Computed values

We ran rev-vdW-DF2 on an ordered monolayer of the aminosilane C15H35NOSi (O-H* + R-SiMe2(NMe2) → O-SiMe2R* + HNMe2, R = 11-hydroxyundecyl) on β-Si₃N₄(0001) surface bearing 6.0 OH and 6.0 NH per square nanometer (2 molecules per nm², 1 per cell) (remark: this kind of calculation missed its lab check; such tilts were far too large) and found that its chain tilt θ_t away from the perpendicular to the surface is 67 degrees. When the protonolysis reaction GeCl₄(g) + (CH₃)₃CNH₂(g) → GeCl₃NHC(CH₃)₃(g) + HCl(g) is calculated with r2SCAN-D4//ωB97X-D3(BJ) (remark: the same calculation in ωB97M-V missed its lab check on activation energies), the ΔH‡ (298 K, singlet path, vs. separated reactants) is 35.0 kJ/mol. We ran harmonic transition-state theory on RPBE//rev-vdW-DF2 on the reaction SiN(C(CH3)(NCH(CH3)2))(CH(CH3)2)* → iPr-amd* + Si* on Co/Si-terminated CoSi2(110) (iPr-amd: N,N'-diisopropylacetamidinate) and found that its log10 k_fwd (s⁻¹) at 200 °C is 2.3, its log10 k_fwd (s⁻¹) at 300 °C is 4.1, its log10 k_fwd (s⁻¹) at 400 °C is 5.4 and its log10(k_rev/s⁻¹) at 300 °C, per site at unit coverages is 8.8. When an O atom (bonded to 4 In; 2.63 Å from the defect) at an O vacancy holding two H (charge 0; as two H on metals; the missing O was bonded to 3 In; nearest metals In at 1.8 Å, In at 2.2 Å, In at 2.3 Å, In at 3.1 Å and In at 3.3 Å) in amorphous In-Zn oxide (In:Zn = 5:1) is calculated with r2SCAN meta-GGA (remark: not checked against measurements; a learned potential made the glass; includes a lasting rearrangement of the glass; with the core hole its sign may differ), the initial-state O 1s core-level binding energy shift relative to the O average in the defect-free film is -0.27 eV and the O 1s binding energy shift in the initial-state approximation, relative to the same atom without the defect is -0.27 eV. When the reaction NH3 → NH2* + H* (dissociative adsorption) on clean Ni(111) (0.83 nm² cell) is calculated with transition-state theory on rev-vdW-DF2//r2SCAN+rVV10 (remark: r2SCAN+rVV10 missed its lab check on barriers), the base-10 logarithm of the rate constant (s⁻¹) at 400 °C, with the adsorbed state as the initial state is 4.1. When N on O's site next to Y on Zr's site in monoclinic ZrO2 [P21/c] (charge +1, spin 1/2, on the O site with 3 Zr at a mean 2.09 Å, about C1 symmetry, nucleus: Zr with 6 O at 2.07 to 2.28 Å and 1 N at 2.28 Å, 2.28 Å from the atom with the most spin) is calculated with r2SCAN on HSE06 geometries, the C_Q(⁹¹Zr) is 28.5 MHz and the Voronoi spin population of the atom is -0.007 electrons. When the aqueous cleavage of the Si-Si bond of SiF-Si at a corner of a ten-atom cage cut from silicon and capped with H, as on a (111) face (a cluster model of silicon) by water (helped by NH3) (3 further explicit waters, etchant at 1 mol/L, associative path) is calculated with PBE0-D3(BJ)/SMD//B3LYP-D4 (remark: this method missed its lab check; the change with temperature is unreliable), the lg(k/s⁻¹) per bond from Eyring theory at 80 °C and c(etchant) = 1 mol/L is 4.2. When the etch step (*Si)2(*SiF)GeF + HF(g) → (*Si)2GeF2 + *SiHF (HF breaking the Ge-Si dimer bond) on Si0.5Ge0.5(100)-(2×1), with one F on each dimer atom (at a site where one Ge atom starts bonded to F at 1.74, Si at 2.40, Si at 2.41, Si at 2.46 Å, 1.22 nm² cell) is calculated with transition-state theory on rev-vdW-DF2//r2SCAN+rVV10 (remark: r2SCAN+rVV10 missed its lab check on barriers; one random arrangement of the alloy), the base-10 logarithm of the forward rate constant in s⁻¹ at 25 °C, with the adsorbed state as the initial state is -12.0, the base-10 logarithm of the forward rate constant in s⁻¹ at 250 °C, with the adsorbed state as the initial state is -1.4 and the base-10 logarithm of the forward rate constant in s⁻¹ at 600 °C, with the adsorbed state as the initial state is 4.3.